Simulation summary

Q: What does r2SCAN+U give for Ba2 Fe1 K2 Nb3 O12 in R3m, rhombohedral?
A: The volume per atom is 13.2 Å^3/atom.

Task: estimate the r²SCAN result for Mg2CuGa4 in P4/mmm.
Answer: ΔE<sub>f</sub> -0.06 eV/atom

Q: What does r²SCAN give for the (211) surface plane of B1 Ga1 Ge2 O12 Si2 Tl2 in I-4, tetragonal (remark: perhaps lowered by a distortion)?
A: The γ<sub>surf</sub> is 1.06 J/m^2.

Q: What does r2SCAN+U give for CuPt2TiO7 in P-1?
A: The volume per atom is 10.8 Å^3/atom.

Q: What does r²SCAN give for the (10-1) surface plane of Co2 O6 Ti1 in P2<sub>1</sub>/c, monoclinic?
A: The WF is 7.17 eV.

Task: estimate the r²SCAN result for the (110) surface plane of Os2 Re1 Zr6 in I4/mcm, tetragonal.
Answer: WF 3.14 eV

Task: estimate the HSE result for B2 Hg1 O5 Sr1 in P-1, triclinic.
Answer: calculated band-gap energy 4.03 eV

Task: estimate the r²SCAN result for Cu1 Zn1 Zr2 in Fm-3m, cubic.
Answer: bulk modulus B<sub>0</sub> 116 GPa

Task: estimate the r2SCAN+rVV10 result for La6Mg2P3S4 in R-3m.
Answer: ΔE<sub>f</sub> -1.96 eV/atom

Task: estimate the a learned potential, harmonic, on a structure that the potential relaxed and DFT didn't result for Na3C6S in Pmmn.
Answer: wavenumber of the lowest-lying q = 0 optical phonon computed with an ML potential (negative for an unstable mode) -6 1/cm, ω<sub>max</sub>(Γ) (MLIP, no LO-TO splitting) 1487 1/cm, lowest phonon frequency at cell-doubling wavevectors from a machine-learning potential (negative if imaginary) -6 1/cm and MLIP maximum phonon frequency 1497 1/cm

Q: What does r²SCAN give for MgHf3N4 in Pm-3m (wavelength: 633, thickness: 10)?
A: The colour coordinate a* is -13, the b* value is 39, the chroma C* is 41, the planar-surface α<sub>s</sub> is 31 %, the luminous transmittance in daylight (10 nm film) is 69 % and the energy width of the hyperbolic regime is 0.00 eV.

Task: estimate the Boltzmann equation in r2SCAN result for O4 Sb1 Sc1 in P2/c, monoclinic.
Answer: fraction of the phonon thermal conductivity carried by interband tunneling at 300 K (r2SCAN BTE) 2.07 %, κ<sub>L</sub> anisotropy (max/min) at 300 K from the r²SCAN phonon BTE 1.24, minimum over directions of the lattice thermal conductivity κ<sub>l</sub> at 300 K from r2SCAN Boltzmann transport 14.56 W/(m·K), mean ratio of phonon line width to phonon frequency at 300 K (DFT-BTE, r2SCAN) 1.01 % and average lattice thermal conductivity at 300 K from the Boltzmann transport equation with r2SCAN 15.87 W/(m·K)

Q: What does r²SCAN give for Au2SnSb in P4/mmm?
A: The volume per atom is 23.1 Å^3/atom.

Q: What does Boltzmann equation in r2SCAN give for AgCuAl2S4 in I-42m?
A: The fraction of the phonon thermal conductivity carried by interband tunneling at 300 K (r2SCAN BTE) is 4.46 %, the κ<sub>L</sub> anisotropy (max/min) at 300 K from the r²SCAN phonon BTE is 2.09, the minimum over directions of the lattice thermal conductivity κ<sub>l</sub> at 300 K from r2SCAN Boltzmann transport is 1.99 W/(m·K), the mean ratio of phonon line width to phonon frequency at 300 K (DFT-BTE, r2SCAN) is 3.33 % and the κ<sub>l</sub>,avg at T = 300 K (r²SCAN) is 3.4 W/(m·K).

Q: What does r2SCAN, with independent particles give for C3 Pr5 Si10 W10 in Cmmm, orthorhombic?
A: The Im(ñ) of the film at 365 nm is 2.45 and the refractive index n of the film at 365 nm is 3.31.

Q: What does a photodiode's simulation (drift-diffusion, with HSE06's gap and AMSET on r2SCAN's bands) give for B1 Bi1 Cd2 F4 in C2, monoclinic (wavelength: 580, thickness: 600, diameter: 10, bias: 0.5, gap: HSE06, bands: semilocal)?
A: The quantum efficiency η at λ = 580 nm is 100 %.